formula & symmetry & system & functional & remark & result \\
\hline
CrPdAs & Pnma & (001) surface, 15.1 Å film & HSE06 & - & calculated energy band gap 0.00 eV \\
Hf₃NbAl₈ & R3m & neutral hafnium monovacancy (V_Hf) (next to 12 Al and 4 Hf), 48-atom simulation cell & HSE06 & - & density of states within about 0.4 eV of the Fermi energy 0.340 states/eV per atom \\
beta-InSe & - & rhodium substitutional on selenium (Rh_Se), 1/16 substitution & r2SCAN+rVV10 & doubtful & energy of substitution 3.23 eV \\
Sr₂MnGe₂O₇ melilite & - & neutral oxygen monovacancy (V_O) (site 1 of 3), 48-atom simulation cell & r2SCAN & - & total magnetization of the cell 20 Bohr magnetons; largest on-site spin moment 4.199 Bohr magnetons \\
Fe4CoNi3 & I4/mmm & Ag substituting for Ni (next to 2 Co, 8 Fe and 2 Ni), 1 in 12 & GAM & - & density of states within about 0.4 eV of the Fermi energy 0.831 states/eV per atom; spin polarization P close to the Fermi level -67.81 %; total magnetization of the cell 58.48 Bohr magnetons; largest on-site spin moment 2.824 Bohr magnetons \\
(010)-oriented BaPtAuBiSb surface & P2₁/m & thickness t = 9.6 Å & r2SCAN & - & average distance from each atom to its closest neighbor 2.870 Å; film thickness t from the outermost nuclear positions 8.120 Å; shortest interatomic contact 2.588 Å \\
Ga₇P₄As₂Sb & Cm & neutral gallium monovacancy (V_Ga) (site 7 of 7), 42-atom simulation cell, with respect to the elemental phases & PBEsol & doubtful & E_f 3.94 eV \\
MnFe₄PdNi₄ & P4mm & cobalt substitutional on nickel (Co_Ni) (site 3 of 4), 25% Co doping & PBEsol & - & length of lattice vector a 2.576 Å; c-axis length 17.30 Å; average nearest-neighbor distance at the 12-coordinate dopant site 2.487 Å; relative change in volume per atom 0.483 % \\
GdFe2B2 & I4/mmm & (101) surface, 6.7 Å film & rev-vdW-DF2+U+SOC & - & work function Φ 4.76 eV \\
SrMg₂Ti₂O₇ & Imm2 & neutral titanium monovacancy (V_Ti), 24-atom simulation cell, with respect to the elemental phases & r2SCAN+D3(BJ) & - & E_f 15.97 eV \\
Mn₂IrGa & P4/mmm & - & BEEF-vdW & not the ground state & largest on-site spin moment 2.475 Bohr magnetons \\
1T-Ta₂CS₂ & - & 2D sheet, 1-layer & r2SCAN+D3(BJ) & - & work function Φ 5.50 eV \\